First-principles data

bare Si(100), with buckled dimers (p(2×2)), F atom (bonded to Si of the surface; one of 3 alike) of reacted ClF3 (split into Cl (on Si) and 3 × F (on Si)), coverage 0.85 per nm²
functional: r²SCAN ΔSCF on r²SCAN+rVV10 geometries
remark: not checked against measurements; other products may be lower
F 1s CLS w.r.t. site-averaged Cl-bound F in ClF3(g): -2.64 eV
initial-state part of the F 1s shift (relative to F bonded to Cl in gaseous ClF3, the mean over its unlike such atoms): -1.19 eV
final-state (screening) part of the F 1s shift (relative to F bonded to Cl in gaseous ClF3, the mean over its unlike such atoms): -1.45 eV

(2×2)-O/Ru(0001) (0.25 ML, hcp hollow), F atom (bonded to N; one of 3 alike) of intact adsorbed NF3, coverage 0.99 per nm²
functional: r²SCAN ΔSCF on r²SCAN+rVV10 geometries
remark: not checked against measurements; at best metastable, as a reacted form is lower
F 1s BE shift (after adding the work function of the surface without adsorbates, reference: F attached to N in NF3 vapor): -3.37 eV
initial-state F 1s chemical shift referenced to N-bonded F in the free NF3 molecule, after adding the surface's pre-adsorption work function: 0.80 eV
final-state contribution to the F 1s core-level shift relative to F bonded to N in gas-phase NF3, with the work function of the adsorbate-free surface added: -4.17 eV

bare (010) surface of NiSi (space group Pnma, b < a and b < c), F atom (bonded to Si of the surface; one of 2 alike) of reacted octafluorocyclobutane (split into C4F6 (with no bond to the surface) and 2 × F (on Si)), coverage 0.89 per nm²
functional: PBEsol ΔSCF on r²SCAN+rVV10 geometries
remark: not checked against measurements; the thin slab distorts; the surface is metastable, as it has a lower form; other products may be lower
F 1s BE shift (after adding the work function of the surface without adsorbates, reference: F attached to C in C4F8 vapor): -4.93 eV

α-quartz SiO2 (P3221), F on O's site next to Zr on Si's site, charge -1, atom: F with 1 Zr at 1.99 Å and 1 O at 2.54 Å, part of the defect
functional: PBEsol ΔSCF on r²SCAN geometries
remark: such values missed their lab check, which had only other elements
F 1s core-level shift with respect to F_O in the +1 charge state: -7.29 eV

bare monoclinic ZrO2(-111), F atom (bonded to Zr of the surface; one of 2 alike) of reacted NF3 (split into NO (with O from the slab, with no bond to the surface) and 3 × F (on Zr)), coverage 0.75 per nm²
functional: HSE06 ΔSCF on r²SCAN+rVV10 geometries
remark: not checked against measurements; other products may be lower
F 1s binding energy shift relative to F bonded to N in gas-phase NF3: -5.59 eV

bare Rh(111), F atom (bonded to C; one of 2 alike) of intact adsorbed CF2, coverage 1.01 per nm²
functional: RPBE ΔSCF on r²SCAN+rVV10 geometries
remark: not checked against measurements
F 1s BE shift (after adding the work function of the surface without adsorbates, reference: F attached to C in CF2 vapor): -4.88 eV

pristine Ir(111), F atom (bonded to Ir of the surface; one of 3 alike) of reacted ClF3 (split into Cl (on Ir) and 3 × F (on Ir)), coverage 0.98 per nm²
functional: r²SCAN ΔSCF on r²SCAN+rVV10 geometries
remark: not checked against measurements; other products may be lower
core-level shift (CLS) of F 1s, after addition of the surface's pre-adsorption work function, with respect to the mean over the distinct F atoms bound to Cl in the free ClF3 molecule: -5.82 eV
initial-state part of the F 1s shift (relative to F bonded to Cl in gaseous ClF3, the mean over its unlike such atoms, after adding the adsorbate-free surface's work function): -2.44 eV
final-state (screening) part of the F 1s shift (relative to F bonded to Cl in gaseous ClF3, the mean over its unlike such atoms, after adding the adsorbate-free surface's work function): -3.38 eV

GaAs, F atom occupying an As lattice site (F_As), charge +2, atom: F with 2 Ga at 2.06 to 2.07 Å, part of the defect
functional: HSE06 ΔSCF on r²SCAN geometries
remark: such values missed their lab check, which had only other elements; one k-point can split like atoms by about 0.3 eV
F 1s core-level shift with respect to F_As in the 0 charge state: 0.67 eV

(111) face of TiN with a full O adlayer, one-third H-capped, occupying the positions of the missing next N layer, F atom (bonded to Ti of the surface; accepting an H bond from O) of reacted ClF3 (split into Cl (on Ti), 2 × F (on Ti) and HF (with H from the slab, with no bond to the surface)), coverage 1.08 per nm²
functional: RPBE ΔSCF on r²SCAN+rVV10 geometries
remark: not checked against measurements; an idealized termination; other products may be lower
core-level shift (CLS) of F 1s, after addition of the surface's pre-adsorption work function, with respect to the mean over the distinct F atoms bound to Cl in the free ClF3 molecule: -5.21 eV

hydroxyl-covered monoclinic HfO2(-111) with OH densities of 2.3 nm⁻² (terminal) and 2.3 nm⁻² (bridging), F atom (bonded to C, and to Hf of the surface) of intact adsorbed CF4, coverage 0.76 per nm²
functional: HSE06 ΔSCF on r²SCAN+rVV10 geometries
remark: not checked against measurements
F 1s binding energy shift relative to F bonded to C in gas-phase CF4: -0.97 eV

GaN, H–F defect pair (H_i–F_i), charge 0, atom: F with 3 Ga at 1.94 to 2.15 Å and 5 N at 2.31 to 2.43 Å, part of the defect
functional: PBEsol ΔSCF on r²SCAN geometries
remark: such values missed their lab check, which had only other elements
F 1s core-level shift with respect to F_N in the +2 charge state: -2.80 eV

pristine W(110), F atom (bonded to Hf, and to W of the surface; one of 3 alike) of intact adsorbed HfF4, coverage 0.88 per nm²
functional: PBEsol ΔSCF on r²SCAN+rVV10 geometries
remark: not checked against measurements
F 1s BE shift (after adding the work function of the surface without adsorbates, reference: F attached to Hf in HfF4 vapor): -2.80 eV

bare, unpassivated (110) RuAl, F atom (bonded to Ti, and to Al of the surface; one of 2 alike) of intact adsorbed TiF4, coverage 1.00 per nm²
functional: r²SCAN ΔSCF on r²SCAN+rVV10 geometries
remark: not checked against measurements
F 1s BE shift (after adding the work function of the surface without adsorbates, reference: F attached to Ti in TiF4 vapor): -3.46 eV
initial-state F 1s chemical shift referenced to Ti-bonded F in the free TiF4 molecule, after adding the surface's pre-adsorption work function: -0.85 eV
final-state contribution to the F 1s core-level shift relative to F bonded to Ti in gas-phase TiF4, with the work function of the adsorbate-free surface added: -2.61 eV

bare, unpassivated (10-10) AlN, F atom (in F4W; bonded to W, and to Al of the surface; one of 2 alike) of reacted WF6 (split into F4W (on Al and N) and 2 × F (on Al)), coverage 1.08 per nm²
functional: r²SCAN ΔSCF on r²SCAN+rVV10 geometries
remark: not checked against measurements; other products may be lower
F 1s binding energy shift relative to F bonded to W in gas-phase WF6: -2.76 eV
initial-state contribution to the fluorine 1s chemical shift from fluorine bonded to tungsten in WF6 vapour: -1.85 eV
core-hole screening part of the F 1s CLS relative to F bonded to W in an isolated WF6 molecule: -0.91 eV

bare a-InGaZnO4, F atom (bonded to B; one of 2 alike) of intact adsorbed BF3, coverage 0.86 per nm²
functional: PBEsol ΔSCF on r²SCAN+rVV10 geometries
remark: not checked against measurements; one small patch, and a learned potential made the glass
F 1s binding energy shift relative to F bonded to B in gas-phase BF3: -3.13 eV

bare α-Al2O3(0001), F atom (bonded to Si, and to Al of the surface; F-Si 1.74 Å, F-surface Al 1.84 Å) of intact adsorbed SiF4, coverage 0.73 per nm²
functional: PBEsol ΔSCF on r²SCAN+rVV10 geometries
remark: not checked against measurements; partly dissociated, with a bond stretched by over 18%; a bond of the surface opens
F 1s binding energy shift relative to F bonded to Si in gas-phase SiF4: -1.87 eV

β-Si3N4(0001) surface with 6.0 NH2 and 6.0 NH groups per nm², F atom (in F2Si; bonded to Si; one of 2 alike) of reacted SiF2 (turned into F2H2NSi (with NH2 from the slab, on Si)), coverage 0.67 per nm²
functional: r²SCAN ΔSCF on r²SCAN+rVV10 geometries
remark: not checked against measurements; other products may be lower
F 1s binding energy shift relative to F bonded to Si in gas-phase SiF2: -3.00 eV
initial-state contribution to the fluorine 1s chemical shift from fluorine bonded to silicon in SiF2 vapour: -1.76 eV
core-hole screening part of the F 1s CLS relative to F bonded to Si in an isolated SiF2 molecule: -1.24 eV

α-CaF2, O–O defect pair (O_F–O_F), charge 0, atom: F with 4 Ca at 2.30 to 2.46 Å, 3.1 Å from the defect
functional: HSE06 ΔSCF on r²SCAN geometries
remark: such values missed their lab check, which had only other elements
ΔBE(F 1s) vs. defect-free bulk: 0.13 eV

Ge, F–Sn defect pair (F_i–Sn_Ge), at the measured lattice, charge -1, atom: F with 1 Sn at 2.33 Å and 9 Ge at 2.47 to 2.94 Å, part of the defect
functional: r²SCAN ΔSCF
remark: such values missed their lab check, which had only other elements; one k-point can split like atoms by about 0.3 eV
F 1s BE shift referenced to the F_i defect with charge -1: 0.18 eV
initial-state F 1s binding-energy shift with respect to the F interstitial with charge -1: 0.11 eV
F 1s XPS shift due to final-state effects (referenced to interstitial fluorine in the -1 charge state): 0.07 eV

4H-SiC, F–F defect pair (F_i–F_C), 4H polytype, charge +2, on the C site with 4 Si at 1.89 Å, atom: F with 2 Si at 1.76 to 1.80 Å and 1 F at 2.03 Å, part of the defect
functional: r²SCAN ΔSCF
remark: such values missed their lab check, which had only other elements
F 1s core-level shift with respect to F_C in the +1 charge state: 0.56 eV
initial-state component of the F 1s XPS chemical shift, referenced to fluorine substituting for carbon in the +1 charge state: 0.24 eV
final-state screening term in ΔE_B(F 1s) relative to F_C(q = +1): 0.32 eV

pristine C54 TiSi2(001), F atom (bonded to C; one of 3 alike) of intact adsorbed CF3COOH, coverage 0.64 per nm²
functional: r²SCAN ΔSCF on r²SCAN+rVV10 geometries
remark: not checked against measurements; the thin slab distorts; the surface is metastable, as it has a lower form
F 1s BE shift (after adding the work function of the surface without adsorbates, reference: F attached to C in CF3COOH vapor): -2.24 eV
initial-state F 1s chemical shift referenced to C-bonded F in the free CF3COOH molecule, after adding the surface's pre-adsorption work function: -0.24 eV
final-state contribution to the F 1s core-level shift relative to F bonded to C in gas-phase CF3COOH, with the work function of the adsorbate-free surface added: -2.00 eV

distorted, bare (100) slab of cubic TaN, F atom (in C4F6; bonded to C; F-C 1.29 Å; one of 2 alike) of reacted octafluorocyclobutane (split into C4F6 (on Ta) and 2 × F (on Ta)), coverage 0.65 per nm²
functional: RPBE ΔSCF on r²SCAN+rVV10 geometries
remark: not checked against measurements; the thin slab distorts; the surface is metastable, as it has a lower form; the slab is probably too thin, so it may be 0.4 eV off; other products may be lower
F 1s BE shift (after adding the work function of the surface without adsorbates, reference: F attached to C in C4F8 vapor): -2.31 eV

cubic Sc2O3, F atom occupying an O lattice site (F_O), charge -1, atom: F with 4 Sc at 2.14 to 2.60 Å and 4 O at 2.67 to 2.76 Å, part of the defect
functional: r²SCAN ΔSCF
remark: such values missed their lab check, which had only other elements
F 1s core-level shift with respect to F_O in the +1 charge state: -0.86 eV
initial-state component of the F 1s XPS chemical shift, referenced to fluorine substituting for oxygen in the +1 charge state: -0.76 eV
final-state screening term in ΔE_B(F 1s) relative to F_O(q = +1): -0.10 eV

bare Mo(110), F atom (bonded to 3 Mo of the surface) of the adsorbed product of the step WF5* → WF4* + F* (earlier: WF6 dissociates at its bond to F), coverage 0.89 per nm²
functional: RPBE ΔSCF on r²SCAN+rVV10 geometries
remark: not checked against measurements; the product may have lower forms
F 1s BE shift (after adding the work function of the surface without adsorbates, reference: F attached to W in WF6 vapor): -4.09 eV